Calculated properties

fluorite-type SiO2 [Fm-3m]
functional: rev-vdW-DF2
relative energy vs. the P3121 polymorph: 1136 meV/atom

GeS2 [P63/mmc]
functional: PET-OMat-S (machine-learned potential)
remark: doubtful: it includes the strain energy of another functional's geometry
relative energy vs. the P3121 polymorph: 376.6 meV/atom